According to HSE06 hybrid DFT, neutral N at an interstitial site (N_i) in Al4TaTi (space group Cmcm) (pure-element reservoirs, 36-atom supercell) (remark: doubtful: it includes the strain energy of another functional's geometry) has an E_f of -0.37 eV.
At the DFT (PBEsol) level, a Co-for-Ni substitution (Co_Ni) (site 2 of 4) in Ni9SbSi2 (space group P4/mmm) (Co doping level: 5.56%) shows a DOS near EF (about ±0.4 eV) of 0.659 states/eV per atom.
According to r2SCAN+D3(BJ)-ATM, a neutral Y vacancy (V_Y) (site 1 of 2) in InN6Sc2Y3 (space group P-3m1) (pure-element reservoirs, 48-atom supercell) has an E_f of 9.60 eV.
According to DFT (PBEsol), the AsBa2HgSb(010) surface (space group P2_1/m) (thickness t = 7.1 Å) has a CBM depth below vacuum of 3.06 eV.
According to r2SCAN meta-GGA, the As4PSn5(001) surface (space group I4/mmm) (thickness t = 14.2 Å) (remark: doubtful) has a DOS near EF (about ±0.2 eV) of 0.361 states/eV per atom.
According to HSE06 hybrid DFT, Cu2S2SeSn (space group Cmc2_1) (remark: doubtful: it includes the strain energy of another functional's geometry) has a formation energy of -0.41 eV per atom.
At the DFT (PBEsol) level, neutral B at an interstitial site (B_i) in N5Ta4V (space group P-6m2) (40 atoms/cell) shows a DOS near EF (about ±0.4 eV) of 0.197 states/eV per atom.
According to DFT-LDA, HgS3Zn2 (space group R3m) has a mh* (harmonic average over directions) of 0.247 mₑ.
According to DFT (PBEsol), a neutral N vacancy in La2NTe (space group Cccm) (32-atom cell) has a DOS near EF (about ±0.4 eV) of 0.645 states/eV per atom.
According to HSE06 hybrid DFT, a neutral Ba vacancy (V_Ba) in BaBiLaNiO6 (space group Cm) (pure-element reservoirs, 40-atom supercell) (remark: doubtful: it includes the strain energy of another functional's geometry) has an E_f of 7.58 eV.
At the DFT-LDA level, Al5InGa2Sb4As4 (space group P1) (remark: doubtful: it includes the strain energy of another functional's geometry) shows a formation energy of -0.06 eV per atom.
At the EV93 level, Fe substituting for Rh (next to 12 Ir) in Ir7Rh3 (space group P-1) (1 in 9) shows a DOS near EF (about ±0.4 eV) of 1.099 states/eV per atom, a spin polarization P close to the Fermi level of 2.85 %, a net μ_spin per cell of 2.52 μB and a highest spin magnetic moment among all atomic sites of 2.742 μB.
According to rVV10, a sheet of S3SeZr2 (space group Pmn2_1) (layer count 1) has a CBM depth below vacuum of 5.38 eV.
According to HSE06 hybrid DFT, a Ru-for-Ti substitution (Ru_Ti) in half-Heusler GePtTi (space group F-43m) (1-in-8 replacement) has a calculated largest energy gap near the Fermi level of 0.693 eV, a calculated ε(lowest unoccupied) − ε(highest occupied) of 0.000 eV, a net μ_spin per cell of 4 μB and a highest spin magnetic moment among all atomic sites of 2.551 μB.
According to optPBE-vdW, a (010) film of CdSbTl (approximately 10 Å thick, with Hg on the outermost Tl sites) has a DOS near EF (about ±0.2 eV) of 0.437 states/eV per atom.
At the r2SCAN meta-GGA level, V2W6CN7 (space group P3m1) shows a DOS near EF (about ±0.4 eV) of 0.435 states/eV per atom.
According to DFT (PBEsol), Zr substituting for Nb in Ta5Nb2MoC8 (space group C2/m) (1 in 4) has a substitution energy E_sub of -0.75 eV.
At the HSE06 hybrid DFT level, the AgCr2S4(001) surface (space group C2/m) (thickness t = 5.3 Å) shows a calculated energy gap of 0.00 eV.
At the r2SCAN meta-GGA level, a neutral Mg interstitial in Mg7TiH16 (space group Fm-3m) (24-atom cell, from the pure elements) shows an E_f of 3.34 eV.
At the r2SCAN meta-GGA level, BaCo4O6Sr (space group C2/m) shows a net magnetic moment μ of 0.33 μ_B/atom.
At the r2SCAN meta-GGA level, an Al-for-Zn substitution (Al_Zn) (site 1 of 3) in Mg2Se2Te3Zn3 (space group Cm) (1-in-9 replacement) shows a cell parameter a of 7.482 Å, a lattice constant b of 4.290 Å, a cell parameter along the c axis of 17.75 Å, a mean distance between the dopant and its 4 nearest neighbours of 2.651 Å and a change in cell volume per atom of 1.451 %.
According to r2SCAN+D3(BJ), a Bi-for-Se substitution (Bi_Se) (next to 2 Ti and 1 Zr) in Se4TiZr (space group P2/m) (Bi doping level: 25%) has a cell parameter a of 6.553 Å, a lattice constant b of 3.613 Å, a cell parameter along the c axis of 6.315 Å, a mean distance between the dopant and its 3 nearest neighbours of 3.006 Å and a change in cell volume per atom of 5.257 %.
According to r2SCAN meta-GGA, Ag substituting for In in ZrZnInAl (space group Pmmm) (1 in 8) has a cell parameter a of 4.115 Å, a lattice constant b of 4.166 Å, a cell parameter along the c axis of 4.254 Å, a mean distance between the dopant and its 12 nearest neighbours of 2.901 Å and a change in cell volume per atom of -0.559 %.
According to r2SCAN meta-GGA, a neutral Fe vacancy (V_Fe) (site 1 of 3) in CoFe3 (space group P4/nmm) (32 atoms/cell) has an avg. 1NN radial relaxation around the defect (+ outward, − inward) of -0.088 Å and a largest displacement of a host atom of 0.093 Å.